DFT results

Compound, Space group, Case, Functional, Result
Ni, Fm-3m, "open step along [11-2] on the (111) surface, unreconstructed, one layer high, from the vicinal (354) surface with terraces 9.8 Å wide, for the Ni atom with 10 neighbours within 2.94 Å", PBEsol, displacement Δz from the ideal bulk site along the outward normal of the vicinal surface 0.04 Å; mean signed deviation of bond lengths from their bulk values -0.1 %; centre of the occupied d band (εd − EF) -1.90 eV; atomic moment μat 0.66 μB
(10-11) Mg surface, "P63/mmc, No. 194", "surface relaxed with 1×1 periodicity, 17.0 Å slab terminated at a 2.02 Å interplanar gap, Mg lying 2.40 Å inward of the highest surface atom", r2SCAN, outward displacement from the ideal bulk position 0.05 Å; in-plane displacement from the bulk position 0.01 Å; shortest Mg-Mg interatomic distance 3.165 Å